First-principles data

At the DFT-LDA level, C₄H₄I₂HgN₂ (space group C2/c) (remark: doubtful: it relaxed to a cell whose proportions differ from the given one's by over 8%) shows an electron effective mass m* of 1.63 mₑ.
According to DFT (PBEsol), KP₃O₈ (space group C2/m) has a direction-averaged hole mass mh (harmonic mean) of 2.083 mₑ and a median energy of optical excitations of 12.60 eV.
According to rev-vdW-DF2, PtZrSnSe6 (space group P-31m) has a formation energy from the elements of -0.67 eV atom⁻¹.
At the DFT (PBEsol) level, AlB₄NP₄ (space group R3m) (at 20 gigapascals) shows a cell volume per atom of 10.3 Å3/atom.